Q: What does HSE06 hybrid DFT give for the Si vacancy near the interface of a SiO2 layer on 4H-SiC(1-100) (depth 1.0 Å on the 4H-SiC side of interface 1, 3C+1O coordination) (remark: one site in one model; one charge is only metastable; the defect moves or rebonds away from this site; includes a wider rearrangement of the stack; its rebonding leaves an atom further out short of a bond; not converged with the cell's size; this method missed its lab check)?
A: The (-1/-2) charge transition level above the VBM of 4H-SiC is 3.73 eV, the E_CBM − ε(-1/-2) in 4H-SiC is -0.60 eV, the trap energy E_T − E_V for the -1/-2 transition, with respect to the a-SiO2 valence band is 5.88 eV and the trap depth below the conduction band of amorphous SiO2, -1/-2 transition is 1.59 eV.

Q: What does rev-vdW-DF2 give for the band of the C-C stretch of CH3 bonded to C (mixed with the N-C stretch of CH2 bonded to C and N; the lower in wavenumber of 2 such; one mode per cell) at the reacting site before the step O-H* + (O)2Hf(NEtMe)2* → (O)3Hf(NEtMe)* + HNEtMe (earlier: Hf(NEtMe)4 binds at O-H and loses NEtMe as HNEtMe, then the grafted group loses NEtMe as HNEtMe to another O-H) on amorphous SiO2 with 4.1 OH per nm² (1.5 nm² cell) (remark: not checked against measurements; one small patch, and a learned potential made the glass)?
A: The infrared intensity I_⊥ (per cell, field perpendicular to the surface plane) is 0.2 km/mol.

Task: estimate the RPBE//rev-vdW-DF2 result for CH3CH/Rh(100) (remark: the same calculation in rev-vdW-DF2 missed its lab check).
Answer: formation energy relative to CH4(g) and H2(g) 1.87 eV

Q: What does HSE06 hybrid DFT give for the F–F complex (FO–FO) in o-HfO2 (space group Pca21) (charge -1, spin 1/2, on the O site with 3 Hf at a mean 2.10 Å and the O site with 4 Hf at a mean 2.18 Å, about C1 symmetry, nucleus: O with 3 Hf at 2.02 to 2.18 Å, 2.18 Å from the atom with the most spin) (remark: this charge is never the stable one; the electron may be partly the host's own)?
A: The ¹⁷O HFC principal value A_ii (lowest in magnitude) is -9.79 MHz, the ¹⁷O HFC principal value A_ii (second largest in magnitude) is -9.85 MHz, the largest-magnitude principal value of the ¹⁷O hyperfine tensor is -20.1 MHz and the core-polarization contribution to the ¹⁷O isotropic hyperfine coupling constant is 2.30 MHz.

Task: estimate the G0W0@ωB97X-D3(BJ)//ωB97X-D3(BJ) result for gaseous AsH(iPr) (name: hydrido(isopropyl)arsenic) (remark: not checked against measurements).
Answer: binding energy of occupied level 7 counted down from the HOMO, degenerate levels counted once 13.9 eV, binding energy of occupied level 8 counted down from the HOMO, degenerate levels counted once 14.4 eV, binding energy of occupied level 9 counted down from the HOMO, degenerate levels counted once 15.0 eV, binding energy of occupied level 10 counted down from the HOMO, degenerate levels counted once 15.7 eV, binding energy of occupied level 11 counted down from the HOMO, degenerate levels counted once 18.1 eV and binding energy of occupied level 12 counted down from the HOMO, degenerate levels counted once 18.5 eV

Q: What does r2SCAN ΔSCF give for an O atom (bonded to 3 Al at 1.80 to 1.82 Å; 5.2 Å from the defect's centre; 3.8 Å into the amorphous Al2O3 from the electrode's outer plane) at an O vacancy (2.0 Å into the amorphous Al2O3 from the electrode's outer plane) in a stack of TaN(001)/a-Al2O3/TaN(001) MIM structure with 4.8 added oxygen atoms per nm² (remark: atoms' shifts narrowly missed their lab check; one small model of the interface; the stack has a lower, rebuilt form; includes a wider rearrangement of the stack)?
A: The XPS binding-energy shift of O 1s from the same atom's defect-free value is 0.05 eV.

Q: What does rev-vdW-DF2 give for AlCl3* + CuI* → AlCl3I* + Cu* on Al/Cu-terminated θ-CuAl2(101) (remark: this method missed its lab check; only an estimate, as no saddle converged; further bonds break past the saddle)?
A: The transition-state energy relative to the separately adsorbed reactants is 0.78 eV.

Q: What does ωB97M-V/C-PCM//B3LYP-D4 give for the aqueous-phase oxidation of SiH(SiH3)F-SiH3 (a model cluster for silicon) by ClO⁻ at the Si-Si bond (3 extra explicit H2O, [etchant] = 1 M, multistep oxidation pathway) (remark: this method missed its lab check; the change with temperature is unreliable; only the oxidant's O transfer was searched, and its Cl transfer may be much faster)?
A: The log10(k_Eyring/s⁻¹) per bond at 80 °C with 1 mol/L etchant is 6.5.